CoSCl (C2/m, monoclinic) / MS-B86bl / calculated electronic band gap: 1.3 eV
SnGeSi8 (Imm2, orthorhombic) / GFN1-xTB (tight binding) / transverse elastic wave velocity in the polycrystal: 3.559 km/s / Debye temperature (elastic): 415.7 K